MgZnMn4S8 (C2/m) / HSE06 / calculated band gap 0.36 eV